β-Si3N4 [P63/m], Hf on Si's site next to a vacancy of Si; r²SCAN (remark: the host may rearrange around Hf_Si–v_Si(-2); Hf_Si–v_Si can rearrange into a lower defect; v_Si can rearrange into a lower defect); E_bind ((Hf_Si-V_Si) (q = -2) from Hf_Si (q = 0) + V_Si (q = -2), positive if bound) 1.57 eV
hexagonal La2O3 [P-3m1], Si on La's site next to a vacancy of La; HSE06 (remark: Si_La–v_La can rearrange into a lower defect); E_bind (EF at midgap, positive if bound) 0.71 eV
cubic indium monophosphide [F-43m], P antisite on the In site adjacent to an In-site vacancy; HSE06 (remark: P_In–v_In can rearrange into a lower defect; v_In can rearrange into a lower defect); E_bind (EF at midgap, positive if bound) 1.59 eV; E_bind (EF at the CBM, positive if bound) 1.25 eV
3C-carborundum [F-43m], substitutional Al impurity at the Si site adjacent to a substitutional N impurity at the C site; r²SCAN; E_bind ((Al_Si-N_C) (q = 0) from Al_Si (q = -1) + N_C (q = +1), positive if bound) 1.04 eV